First-principles data

Calculations on methylsilane adsorbed on a-SiO2 with an OH site density of 4.1 sites/nm² (at a gas pressure of 10 Pa, in a 1.45 nm² simulation cell) with transition-state theory on HSE06-D3(BJ)//r²SCAN+rVV10 (remark: not checked against measurements; one patch of a glass that a learned potential made; the slab has a lower form) yield a log10(θ) at adsorption-desorption equilibrium for the intact molecule, 250 °C, reactions ignored of -5.8.
With LAK on r²SCAN geometries, we obtain for a Zn atom (bonded to 5 O; 3.22 Å from the defect) at interstitial H (charge -1; as H on metal; nearest metals In at 2.1 Å, In at 2.1 Å, Zn at 2.7 Å, Ga at 2.7 Å and In at 2.7 Å) in amorphous-phase InGaZnO4 (remark: such values missed their lab check; a learned potential made the glass; usually not the lowest form at this charge) a ⁶⁷Zn quadrupolar coupling constant C_Q of 16.9 MHz.
Calculations on the reaction CH2C* + O* → CHC* + OH* on Ru(10-11) with rev-vdW-DF2 (remark: not checked against measurements) yield a reaction energy at infinite separation of the adsorbed species of 0.28 eV.
With HSE06 at r²SCAN's lattice, we obtain for a F substitutional on O in monoclinic HfO2 in P21/c, No. 14 (net charge -1, oxygen site of coordination number 3, defect symmetry C1) an average F–Hf bond length over 2 bonds to the defect F of 2.210 Å.